{"compound": "wurtzite beryllium monoxide", "space_group": "P63mc", "system": "Be-site P, defect charge of +3", "method": "HSE06", "remark": "from a small supercell, whose images affect the defect strongly; the force constants are rough", "stretching force constant between P and O (the 4 nearest O) [eV/Å²]": 31.0}